trigonal ClH₃Sr₂ (P3̄m1) by r²SCAN -> distance to the next valence band 2.82 eV
CsPaMoO6 (Imma) by r²SCAN -> distance to the next valence band 0.00 eV
monoclinic C₁₅H₁₁N₃O₄S (P2₁) by r²SCAN+rVV10 -> distance to the next valence band 0.00 eV
cubic (NH₄)₂PdCl₆ (diammonium hexachloropalladate) (Fm3̄m) by r²SCAN+rVV10 -> distance to the next valence band 0.00 eV
rhombohedral F₁₂K₂OZr₃ (R3̄m) by r²SCAN -> distance to the next valence band 0.00 eV
monoclinic O₁₃S₄Sr (C2/c) by r²SCAN -> distance to the next valence band 0.00 eV
trigonal DyN₃Tm₂ (P3̄m1) by r²SCAN -> distance to the next valence band 0.00 eV
monoclinic C₁₂H₈Cl₂N₂ (P2₁/c) by r²SCAN+rVV10 -> distance to the next valence band 0.00 eV
cubic Bi₄Sn₃ (P4̄3m) by r²SCAN+rVV10 -> distance to the next valence band 0.06 eV
monoclinic CaPbS₄Sr₂ (P2/m) by r²SCAN+rVV10 -> distance to the next valence band 0.78 eV
monoclinic C₄H₂N₅O₆Rb (Pc) by r²SCAN+rVV10 -> distance to the next valence band 0.00 eV
tetragonal HgSe₄SnTl₂ (I4̄2m) by r²SCAN+rVV10 -> distance to the next valence band 0.95 eV
trigonal RbAlMo₂O₈ (rubidium aluminium molybdate) (P3̄m1) by r²SCAN -> distance to the next valence band 0.07 eV
tetragonal LaRbTe₄ (P4/nbm) by r²SCAN+rVV10 -> distance to the next valence band 0.46 eV
rhombohedral GaO₁₂Tc₃ (R3c) by r²SCAN -> distance to the next valence band 0.00 eV
monoclinic Sb₃Sr₂Zn₂ (C2/m) by r²SCAN+rVV10 -> distance to the next valence band 0.33 eV